compound, case, functional, remark, result
bare copper(111), "reaction FC6H4NH2 → C6H5FN* + H* (by C-H scission), 0.88 nm² cell", r²SCAN+rVV10, not checked against measurements, adsorbed-product state energy with respect to the isolated reactants -0.52 eV
"amorphous Si2N2O with 1.7 NH2, 3.4 OH and 3.4 NH per nm²", "Cl atom (no bond to the surface; accepting 2 H bonds from N, accepting an H bond from O) of reacted HCl (split into Cl (with no bond to the surface) and H (on N)), coverage 0.85 per nm²", r²SCAN ΔSCF on r²SCAN+rVV10 geometries, "not checked against measurements; one small patch, and a learned potential made the glass; the surface is metastable, as it has a lower form; other products may be lower", "ΔBE(Cl 2p3/2) vs. Cl bonded to H in HCl(g) -5.41 eV; Cl 2p3/2 BE shift, initial-state part (reference: Cl bonded to H in gas-phase HCl) -3.02 eV; Cl 2p3/2 core-level shift minus its initial-state part, relative to Cl bonded to H in gas-phase HCl -2.39 eV"
single Cu atom adsorbed on Co(0001) with 1/4 of the top-layer Co atoms replaced by Cu, -, r²SCAN+rVV10, this method missed its lab check on metal adatoms; the added element's arrangement is assumed, adsorption energy relative to the free atom (negative = bound) -3.320 eV
"barium-doped ZrO₂ in the polar Pca2_1 phase, Ba on 3.12% of cation sites with compensating V_O on 1.56% of O sites", "clamped to the polar phase's (111) plane at -2% biaxial strain, in its own lowest orientation, one quasi-random Zr31BaO63 cell", LDA, not checked against measurements, shortest lattice parameter of the pseudocubic cell 4.981 angstrom; intermediate pseudo-cubic cell parameter 5.016 angstrom; pseudocubic long-axis length 5.189 angstrom
freestanding (1̄11)-oriented monoclinic ZrO₂ (P21/c) thin film with a thickness of 5 cation layers, with 1 NH3 taken up on each face per 44 Å² cell, r²SCAN+rVV10, not checked against measurements, "surface energy σ (mean of both faces, relative to the crystal and free NH3 at 0 K) 0.90 J/m²; ΔE vs. bulk m-phase (P21/c) and free NH₃ at 0 K 249.8 meV per cation; reaction energy per NH₃ taken up by the bare film (negative if exothermic) -1.277 eV"
low-density amorphous InGaZnO₄ (5.53 g/cm³), "Ga atom (bonded to 4 O; 3.24 Å from the defect) at interstitial H (charge +1; as a hydroxyl; nearest metals Zn at 2.6 Å, In at 2.7 Å, In at 2.8 Å, Ga at 3.2 Å and Ga at 3.2 Å)", r2SCAN, "not checked against measurements; a learned potential made the glass; includes a lasting rearrangement of the glass; without the cell's charged background, about 0.2 eV higher per unit of positive charge; with the core hole its sign may differ", "initial-state Ga 1s core-level shift (CLS) from the mean Ga binding energy in the defect-free film -0.21 eV; Ga 1s binding energy shift in the initial-state approximation, relative to the same atom without the defect 0.05 eV"
"amorphous mixed oxide of indium, gallium and zinc in the atomic proportions 5:1:6", "O atom (bonded to 4 Zn; 3.12 Å from the defect) at interstitial H (charge +1; as a hydroxyl; nearest metals Zn at 2.6 Å, In at 2.7 Å, In at 2.7 Å, In at 2.9 Å and Zn at 2.9 Å)", r2SCAN, such values missed their lab check; a learned potential made the glass, C_Q (e²qQ/h) of ¹⁷O 2.69 MHz; asymmetry parameter η of the electric field gradient tensor 0.89
gas-phase ion-pair formation e⁻ + Bi(OMe) → Bi⁺ + OCH3⁻ + e⁻, -, PBE0-D3(BJ)//ωB97X-D3(BJ), not checked against measurements; an atom's spin-orbit lowering may be too small, thermochemical onset at 0 K 8.07 eV